At the r²SCAN level, a (1 1 1)-oriented cubic Ag3BiO4 surface in P-43n, No. 218 (terminated by half a layer of Bi, with O beneath) shows a work function Φ of 4.87 eV.
According to r²SCAN, a (1 1 2)-oriented tetragonal Heusler Rh2FeSb surface (Rh2FeSb-terminated, with Rh2FeSb beneath) has a work function Φ of 4.50 eV.
At the r²SCAN+rVV10 level, the (100) surface of La6P3SeS2 in C2/m (ending in La2PS over La2PSe) shows a work function Φ of 2.50 eV.
At the r²SCAN level, a (0 1 1)-oriented orthorhombic MnFe2B4 surface in Immm, No. 71 (terminated by half a layer of Mn, with B beneath) shows a work function Φ of 4.40 eV.
According to r²SCAN, a (0001)-oriented Hf2InC MAX phase surface (Hf-terminated, with C beneath) has a work function Φ of 4.72 eV.
At the r²SCAN level, a (1 0 3)-oriented tetragonal TaNb2Mn3 surface in P4/mmm, No. 123 (TaNb2Mn3-terminated, with TaNb2Mn3 beneath) shows a work function Φ of 4.60 eV.
At the r²SCAN level, a (1 0 0)-oriented cubic GdBe13 surface in Fm-3c, No. 226 (terminated by half a layer of Gd, with 2 Be beneath) shows a work function Φ of 3.37 eV.
At the r²SCAN level, a (0 0 1)-oriented alpha-Ta3P surface (terminated by 2 Ta, with TaP beneath) shows a work function Φ of 4.13 eV.
According to r²SCAN, a (1 1 1)-oriented C15 NbCr2 surface in Fd-3m, No. 227 (Nb-terminated, with Cr beneath) has a work function Φ of 4.10 eV.
At the r²SCAN level, the (001) surface of La2RuRh3P4 in P-4m2 (ending in La over Rh) shows a work function Φ of 2.61 eV.
According to r²SCAN+rVV10, the (110) surface of Yb4As3 in I-43d (ending in As over YbAs) has a work function Φ of 4.45 eV.
At the r²SCAN level, the (001) surface of NiPt3 in Cmmm (ending in NiPt over 2 Pt) shows a work function Φ of 4.85 eV.
At the r²SCAN level, a (0 0 1)-oriented tetragonal V3Au2 surface in I4/mmm, No. 139 (Au-terminated, with V beneath) shows a work function Φ of 4.39 eV.
According to r²SCAN, the (100) surface of Y2Pd5Si2 in P4/mmm (ending in Y2Pd2 over Pd3Si2) has a work function Φ of 3.66 eV.
According to r²SCAN, a (1 1 0)-oriented tetragonal LaOs4B4 surface in P42/n, No. 86 (terminated by half a layer of La, with B beneath) has a work function Φ of 2.97 eV.
At the r²SCAN level, a (1 0 0)-oriented orthorhombic DyPd2Ga surface in Pnma, No. 62 (Dy-terminated, with Ga beneath) shows a work function Φ of 2.93 eV.
According to r²SCAN, a (2 1 1)-oriented cubic Ho5Mg24 surface in I-43m, No. 217 (Mg-terminated, with 2 Mg and 2 Mg beneath) has a work function Φ of 3.58 eV.
At the r²SCAN level, a (0 0 1)-oriented tetragonal EuPd2Si2 surface in I4/mmm, No. 139 (Eu-terminated, with Si beneath) shows a work function Φ of 2.35 eV.
According to r²SCAN, a (0 0 1)-oriented tetragonal Ca4Mg3Ag surface in P4/mmm, No. 123 (Mg-terminated, with Ca and Ag beneath) has a work function Φ of 3.29 eV.
At the r²SCAN level, the (101) surface of LaRu2Ge2 in I4/mmm (ending in Ge over Ru) shows a work function Φ of 4.53 eV.
According to r²SCAN, a (0 0 1)-oriented monoclinic BaMg3Ge2 surface in C2/m, No. 12 (terminated by half a layer of Mg, with Ba beneath) has a work function Φ of 2.49 eV.
According to r²SCAN, a (10-10)-oriented hexagonal V3S4 surface in P63/m, No. 176 (S-terminated, with S and VS beneath) has a work function Φ of 5.43 eV.
At the r²SCAN level, a (1 0 0)-oriented orthorhombic Y6Mg5Bi surface in Immm, No. 71 (Y6Mg5Bi-terminated, with Y6Mg5Bi beneath) shows a work function Φ of 3.69 eV.
According to r²SCAN, a (0001)-oriented rhombohedral Zr2CO surface in R-3m, No. 166 (terminated by half a layer of O, with Zr beneath) has a work function Φ of 4.20 eV.